formula; space group; method; excess enthalpy over a mechanical mixture of Amm2 Ga₃AlP₄ and Amm2 In₃AlP₄ [meV atom⁻¹]
InGa2AlP4; Pm; DFT-LDA; 17.44